Calculated properties

hydroxylated bixbyite Y$_{2}$O$_{3}$(111) slab with 3.1 OH_br per nm² plus 0.5 adsorbed HCl per nm², 1.94 nm^2 surface supercell by r2SCAN+rVV10 → highest occupied level of the slab's upper half (relative to vacuum) -5.44 eV, lowest unoccupied level of the slab's upper half (relative to vacuum) -1.18 eV
layered hexagonal phase of AlN containing magnesium at 8.33% and zirconium at 8.33% of the cation sites, constrained to stay flat, Al$_{40}$Mg$_{4}$Zr$_{4}$N$_{48}$ SQS supercell, one configuration, coherent with wurtzite (0001) at +3% biaxial strain by HSE06 on r2SCAN+rVV10 geometries (remark: this method missed its lab check) → theoretical band gap (counting any defect levels) 2.8 eV
bare (001) surface of the monoclinic polymorph of HfO$_{2}$, ordered monolayer of the carboxylic acid C12H24O3 (R-COOH → RCOO* + H*, R = 11-hydroxyundecyl, H* on a surface anion) by r2SCAN+rVV10 on rev-vdW-DF2 geometries (remark: not checked against measurements; the surface may rebuild to a lower form; a small difference, which magnifies errors; at one density or more, includes a rearrangement of the surface) → reaction energy per added molecule (on going from 2.53 to 3.79 per nm², negative if favourable) -3.4 eV
S_N substitutional at an N dangling-bond site with two Si and one Ga neighbour, near a Si$_{3}$N$_{4}$/polar-face GaN interface, 1.3 Å from the Ga-face GaN (0001) interface (interface 1) into the amorphous Si$_{3}$N$_{4}$ by HISS (remark: one site in one model; not checked against measurements) → passivation reaction energy (negative if exothermic) exchanging atoms with orthorhombic S8 and N2 molecules (Fermi level at mid-gap of GaN) -0.77 eV
amorphous In-Ga-Zn-O (In:Ga:Zn = 2:3:1), H atom (neighbours Ga at 1.53 Å (which has 3 O); nearest O at 2.59 and 2.81 Å) at an O vacancy with one H 2.5 Å away (charge -1; as H on metal; the missing O was bonded to 2 Ga and 1 Zn; the metals nearest to the vacant site are Ga at 1.4 Å, Zn at 1.6 Å, Ga at 2.9 Å, Ga at 3.4 Å and Zn at 3.4 Å) by LAK on r2SCAN geometries (remark: such values missed their lab check, which had only other elements; a learned potential made the glass; metals trap two of the electrons, and in HSE06 such forms are almost never as stable as charge +1) → quadrupole coupling C_Q of ²H 0.086 MHz, field-gradient asymmetry η 0.04
Mg_Ni at the Σ3 (111)[1$\bar{1}$0] STGB in CsCl-type NiAl, solute coverage of one atom per 0.57 nm² by PBEsol (remark: not checked against measurements) → segregation energy from a substitutional site in bulk NiAl (negative if bound) (most stable site) -0.33 eV
elementary step CCHCCCHCHCC* + * → CHCCCHCHCC* + C* on Rh(100) by r2SCAN+rVV10//rev-vdW-DF2 (remark: the same calculation in rev-vdW-DF2 missed its lab check; close to its periodic image, so may depend on the cell's size) → activation barrier from the adsorbed reactant 0.88 eV
an O vacancy near the interface of amorphous SiO2 on monolayer MoS2, 6.5 Å into the amorphous SiO2 from interface 2, at a site bonded to 2 Si, Fermi level at the VBM of monolayer MoS2, against O2 molecules by HISS (remark: one site in one model; includes a wider rearrangement of the stack; not checked against measurements) → formation energy (charge +2) 6.74 eV
decomposition of SiH$_{3}$N(CH$_{3}$)$_{2}$* to SiH$_{2}$N(CH$_{3}$)$_{2}$* + H* over silicon-terminated tetragonal MoSi$_{2}$(112) with preadsorbed iodine (5.6 atoms/nm²), cell cross-section 1.24 nm^2 by harmonic transition-state theory on optB88-vdW//rev-vdW-DF2 (remark: the same calculation in rev-vdW-DF2 missed its lab check on clean surfaces' barriers; the surface itself rearranges; the layer rearranges into a higher form than its reference, and a lower one may exist; the search may have missed a lower arrangement of the layer; any barrier to entering the layer is left out; may be too fast, as any rise to the separated fragments isn't counted) → log10 of the reaction probability per collision from the gas (300 °C, if the layer doesn't block it) -8.3
amorphous SiO$_{2}$ after drying (1.4 free OH/nm², with strained, exposed Si), band of the symmetric Si-C stretch of CH3 bonded to Si (mixed with the motion of the slab's own bonds; symmetric Si-O stretch of O bonded to two Si; one mode per cell) at the reacting site after the step O-H* + SiMe3(NMe2) → O-SiMe3* + HNMe2, supercell cross-section 1.5 nm² by r2SCAN+rVV10 (remark: not checked against measurements; one small patch, and a learned potential made the glass; the product may have lower forms; less sure, as it couples to atoms that were held) → infrared intensity (per cell, field normal to the surface) 0.0 km/mol
non-crystalline Ga-Zn oxide of metal composition Ga:Zn = 2:1, O atom (bonded to 1 Ga and 2 Zn; 3.04 Å from the defect) at an O vacancy (charge 0; the missing O was bonded to 2 Ga and 1 Zn; nearest metals Zn at 1.6 Å, Ga at 1.7 Å, Ga at 2.4 Å, Ga at 3.1 Å and Ga at 3.2 Å) by r2SCAN (remark: such values missed their lab check; a learned potential made the glass) → quadrupole coupling C_Q of ¹⁷O 5.58 MHz, field-gradient asymmetry η 0.53
gas-phase ligand exchange Ru(Me-amd)2(CO)2 + AlCl3 → Ru(Me-amd)Cl(CO)2 + Al(Me-amd)Cl2, Me-amd: N,N'-dimethylacetamidinate by transition-state theory with Eckart tunneling on ωB97M-V//ωB97X-D3(BJ) (remark: not checked against measurements; in ωB97M-V at 300 °C it's limited by collisions, so only an upper bound; overstated, as the saddle lies below the reactants; the pair may be trapped as a complex) → log10 of the reaction probability per collision (100 °C, high-pressure limit) 0.0, log10 of the reaction probability per collision (200 °C, high-pressure limit) 0.0, log10 of the reaction probability per collision (300 °C, high-pressure limit) 0.0, log10 of the reaction probability per collision (400 °C, high-pressure limit) 0.0
gas-phase ligand exchange Sc(MeCp)3 + Al(CH3)3 → Sc(MeCp)2(CH3) + Al(MeCp)(CH3)2 by ωB97X-D3(BJ) → transition-state entropy at 298 K and 1 bar (relative to the separated reactants, singlet path, step 1 of 2) -195.9 J/(mol K), zero-point contribution to the transition-state enthalpy (relative to the separated reactants, singlet path, step 1 of 2) 8.1 kJ/mol
ordered Hf$_{0.5}$Zr$_{0.5}$O$_{2}$ (No. 7), nearest-neighbor Y$_{\mathrm{Zr}}$–V$_{\mathrm{O}}$ pair, O site, 1 Hf + 2 Zr neighbours at a mean 2.11 Å, net moment 0 μB at charge +1 and 1 μB at charge 0 by HISS (remark: the host also self-traps holes; such values missed their lab check) → vertical emission energy if radiative (hole capture at charge 0) 3.27 eV, vertical photoionization energy (hole release from charge +1) 5.79 eV
W-O hydrolysis step in acidic wet etching of WO$_{3}$ (modeled by the WO$_{2}$(OH)-OWO$_{2}$OH cluster) with aqueous H$_{3}$O⁺, microsolvated with 1 extra H2O, 1 mol·L⁻¹ etchant, hydrolysis mechanism by LC-ωPBE-D3(BJ)/SMD//B3LYP-D4 (remark: this method missed its lab check; rough, as its top isn't a saddle; the metal has fewer neighbors than in many solids, so may react far more easily than its film; the metal may hold too few waters; with so few waters the barrier may be far off; ωB97M-V's barriers on metals are below measured ones; forms with a further bridge, which can be much lower, were left out) → Gibbs energy barrier at 25 °C (largest rise from the reactants or any minimum reached first) 46.5 kJ/mol, log10 of the Eyring rate per bond in s⁻¹ (25 °C, 1 mol/L of etchant) 4.7
thermal ALD of Ir on Ir(211) using Ir(EtCp)(COD) and N$_{2}$H$_{4}$, doses: 10 Pa for 2 s then 100 Pa for 10 s, with 5 s purges, cod: 1,5-cyclooctadiene by a mean-field microkinetic model on RPBE//rev-vdW-DF2 (worse than guessing on published processes) (remark: this model missed its lab check; every site acts as a step edge in the model; the precursor already loosens a ligand as it lands; the model has no sink for the precursor's carbon, so any that stays limits growth; no sign that the precursor is stable) → highest temperature of the ALD window (scanned from 50 to 400 °C) 400 °C
3C-SiC, nearest-neighbor B$_{\mathrm{C}}$–B$_{\mathrm{Si}}$ pair, 3C polytype, charge +1, C3v symmetry, local vibrational mode: the highest of 2, degenerate, in a phonon gap by r2SCAN (remark: its lab check passed, but had no case like this; a nearby empty level may soften the modes too much; may depend on the cell's size and k-points) → harmonic wavenumber 682 cm-1, harmonic wavenumber (¹⁰B in place of ¹¹B at both of the defect's B) 688 cm-1
aqueous-phase Si-C oxidation of SiF$_{3}$-CH$_{2}$SiH$_{3}$ (cluster model of either SiC or SiCO) by H$_{2}$O$_{2}$, 3 additional explicit water molecules, 1 M etchant, stepwise oxidation by DLPNO-CCSD(T)/CBS//B3LYP-D4 plus ωB97M-V/SMD solvation (remark: this method missed its lab check) → Gibbs energy barrier at 25 °C (largest rise from the reactants or any minimum reached first) 128.6 kJ/mol, log10 of the Eyring rate per bond in s⁻¹ (25 °C, 1 mol/L of etchant) -9.7
net deposition reaction WCl$_{5}$ (g) + 5⁄3 NH$_{3}$ (g) -> W (s) + 5⁄6 N$_{2}$ (g) + 5 HCl (g) by optB88-vdW//rev-vdW-DF2 (remark: this method missed its lab check, putting depositions too far uphill) → electronic reaction energy 2.36 eV, reaction free energy with each gas at 1 bar (200 °C) -0.06 eV, reaction free energy with each gas at 1 bar (300 °C) -0.46 eV, reaction free energy with each gas at 1 bar (400 °C) -0.86 eV
Cu (No. 225), randomly distributed substitutional F on Cu sites, c = 5.8/100 per lattice site, no phonons, direction-averaged by PBEsol + Kubo-Greenwood (remark: many defects may have changed form on relaxing) → residual resistivity 27.9 μΩ cm, residual resistivity per defect concentration 4.8 μΩ cm per % of sites
bixbyite In$_{2}$O$_{3}$(111) fluorinated with 3.4 bridging F per nm², recoil ejection of F from the surface, recoil of the topmost F atom (2 F-In bonds to the surface) at 25° to the outward normal, random open azimuth, 1.78 nm² supercell at 0 K by r2SCAN molecular dynamics (remark: not checked against measurements; a weaker kick sends it skimming sideways, and might free it in the end; from the kinematics of one elastic head-on hit from behind, so not a sputtering threshold) → minimum He ion energy to give the threshold recoil 11.1 eV, minimum Ne ion energy to give the threshold recoil 6.37 eV, minimum Ar ion energy to give the threshold recoil 7.28 eV, minimum Kr ion energy to give the threshold recoil 10.6 eV, minimum Xe ion energy to give the threshold recoil 14.4 eV, minimum electron energy to give the threshold recoil 52.4 keV
amorphous In-Zn oxide (In:Zn = 5:1), Zn atom (bonded to 5 O at 1.93 to 2.14 Å), defect-free, quenched sample 4 by LAK on r2SCAN geometries (remark: such values missed their lab check; a learned potential made the glass) → quadrupole coupling C_Q of ⁶⁷Zn -13.2 MHz
encounter complex of RuH$_{2}$(PF$_{3}$)$_{3}$ and CH$_{3}$OH en route to the oxidative-addition product RuH$_{3}$(CH$_{3}$O)(PF$_{3}$)$_{3}$ in the gas phase, multiplicity: singlet by ωB97X-D3(BJ) → entropy at 298 K and 1 bar relative to the separated reactants -168.3 J/(mol K), total Hirshfeld charge on the first reactant's atoms -0.20 e
Ru(EtCp)2 adsorbed on bare GaAs(110), adsorbed without dissociation, 0.74/nm² by ωB97M-V//r2SCAN+rVV10 (remark: the same calculation in r2SCAN+rVV10 missed its lab check) → adsorption energy (negative if bound) -1.01 eV
CH$_{2}$CH$_{2}$OH adsorbed on the (0001) face of ruthenium after preadsorption of 1.9 C5H4CH3 groups per nm², cell cross-section 1.59 nm^2 by RPBE//rev-vdW-DF2 (remark: the same calculation in rev-vdW-DF2 missed its lab check on clean surfaces; the clean surface's cell may differ in width) → change in adsorption energy from the clean surface (positive if weaker) 0.20 eV
CuAl intermetallic (No. 12), randomly distributed substitutional N on Cu sites, 12% of Cu sites, equivalent to 6.0 per 100 total lattice sites by PBEsol (remark: the lattice partly rebuilt itself on relaxing) → typical distance from N to the nearest N 3.54 Å, typical distance from N to the nearest Cu 2.70 Å, typical distance from N to the nearest Al 1.88 Å, typical distance from Cu to the nearest Cu 2.50 Å, typical distance from Cu to the nearest Al 2.45 Å, typical distance from Al to the nearest Al 2.79 Å
HfSiO4 (I41/amd), Co on Hf's site, charge 0, spin 5/2, about Cs symmetry, nucleus: O with 1 Si at 1.63 Å, 1 Co at 1.98 Å and 1 Hf at 2.23 Å, 1.98 Å from the atom with the most spin by DD-PBE0 on HSE06 geometries → isotropic ¹⁷O hyperfine coupling a -15.4 MHz, axial ¹⁷O hyperfine coupling b (A∥ = a + 2b) -2.34 MHz, net spin on the atom (in its Voronoi cell) 0.105 electrons
wurtzite Al0.67Sc0.33N with Ca on 2.08% of the cation sites and Si on 2.08% of the cation sites, stress-free, one quasi-random Al30Sc16SiCaN48 cell, lowest unconstrained path found for polarization reversal in 48 formula units by LDA (remark: not checked against measurements) → switching barrier 58.8 meV per formula unit
gaseous Sb(CF3)2, name: bis(trifluoromethyl)antimony by binary-encounter-Bethe (BEB) theory on G0W0 levels//ωB97X-D3(BJ) (remark: not checked against measurements) → total electron-impact ionization cross section at 10 eV 0.0445 Å², total electron-impact ionization cross section at 12 eV 0.340 Å², total electron-impact ionization cross section at 15 eV 1.06 Å², total electron-impact ionization cross section at 20 eV 2.96 Å², total electron-impact ionization cross section at 30 eV 7.15 Å², total electron-impact ionization cross section at 50 eV 11.5 Å²
MFM capacitor at V = 0 (film: Pca21 ZrO$_{2}$ (001), both electrodes: Nb (110)), 8-cation-plane slab, niobium in the bcc structure strained in plane to fit the ferroelectric, abrupt interfaces, no domain walls, polarization taken relative to the cubic CaF2-type phase by PBEsol on r2SCAN+rVV10 geometries (remark: not checked against measurements) → out-of-plane electric field in the film (negative if it opposes the polarization) -0.9 MV/cm
an extra Ir atom in amorphous SiOₓ with x = 1.75, mean over cells' lowest sites by r2SCAN+rVV10 on r2SCAN geometries (remark: not checked against measurements; the glass is a bond-switching model; a charge between them is left out, as it didn't stay on the guest; inside a band) → transition level above valence band (+3/+1) -0.14 eV
N_O near the a-Al$_{2}$O$_{3}$/a-InGa$_{3}$Zn$_{2}$O$_{8}$ interface, 6.3 Å from interface 1 in a-InGa$_{3}$Zn$_{2}$O$_{8}$, coordinated by 1 Ga, 2 In and 1 Zn by HSE06 (remark: one site in one model; a metastable level; the glass itself may hold the carrier; not converged with the cell's size; this method missed its lab check) → transition level above valence band of amorphous InGa3Zn2O8 (+1/0) 2.35 eV, transition level below conduction band of amorphous InGa3Zn2O8 (+1/0) 0.51 eV, transition level above valence band of amorphous Al2O3 (+1/0) 2.13 eV, transition level below conduction band of amorphous Al2O3 (+1/0) 3.31 eV